Computed values

## zinc-blende indium(III) antimonide (F-43m), boron atom occupying an indium lattice site (B(In)), using elemental reference phases for the atomic chemical potentials
r2SCAN+rVV10 with HSE06 band edges results
remark: an unsure finite-size correction; not checked against measurements
formation energy (E_F = E_g/2): 2.31 eV
defect charge state q (E_F at midgap): 0.00 e

## the aqueous cleavage of the Ge-O bond of Ge(OH)3-OSi(OH)3 (a cluster model of SiGe's oxide) by HF, 3 further explicit waters, etchant at 1 mol/L, associative path
LC-ωPBE-D3(BJ)/SMD//B3LYP-D4 results
remark: this method missed its lab check; the change with temperature is unreliable
decadic logarithm of the Eyring–Polanyi rate per bond in s⁻¹ at 80 °C with etchant at 1 mol dm⁻³: 6.2

## solution-phase reaction HF + [WO2F3(OH)]²⁻ → H2O + [WO2F4]²⁻ (solvent: water)
ωB97M-V/SMD//B3LYP-D4 with 12 explicit outer waters results
remark: not checked against measurements, and ωB97M-V/SMD's mean absolute error on binding constants is 1.8 log units
logarithmic equilibrium constant log K at 25 °C: 5.7
Δ_rG⦵(25 °C): -32.8 kJ mol⁻¹

## AlN(0001), with NH2 on three in four of the top Al atoms and NH3 on the rest, Cl atom (bonded to Al; accepting an H bond from N; one of 3 alike) of intact adsorbed AlCl3, coverage 1.00 per nm²
HSE06 ΔSCF on r2SCAN+rVV10 geometries results
remark: not checked against measurements; the slab has an unscreened polarization field
Cl 2p3/2 core-level shift with respect to Al-bound Cl in gaseous AlCl3: -5.14 eV

## pair of Mo(110) electrodes separated by amorphous Al2O3, Mo atom (bonded to 10 Mo at 2.56 to 3.20 Å and 1 Al at 2.57 Å; in the electrode's outer plane) in a stack
r2SCAN ΔSCF results
remark: atoms' shifts narrowly missed their lab check; one small model of the interface; the stack has a lower, rebuilt form
Mo 3d5/2 CEBE (zero at E_F, scale calibrated to one measured line): 227.54 eV
Mo 3d binding energy shift relative to the average peak position in the electrode interior: -0.53 eV

## molybdenum (Im-3m), vacancy-trapped nitrogen, nearest neighbors of N: 5 Mo
r2SCAN meta-GGA results
energy quantum of the softest of the three localised nitrogen vibrations with the host held fixed: 62 meV
intermediate ħω of the three localized N modes in a rigid host lattice: 62 meV
highest of the three localised-mode energies of nitrogen (frozen host): 68 meV

## amorphous mixed oxide of indium, gallium and zinc in the atomic proportions 2:3:1, O atom (bonded to 1 In, 1 Ga and 2 Zn at 1.90 to 2.22 Å), defect-free, melt-quenched sample 2
HSE06 on r2SCAN geometries results
remark: such values missed their lab check; a learned potential made the glass
¹⁷O C_Q: 1.81 MHz

## Os (P63/mmc), slip by 1/3[-12-10] on (10-11)
r2SCAN meta-GGA results
remark: not checked against measurements
unstable stacking-fault energy, also relaxed sideways: 1944 mJ/m²
position of the unstable stacking fault as a fraction of the slip vector (normal and lateral relaxation): 0.46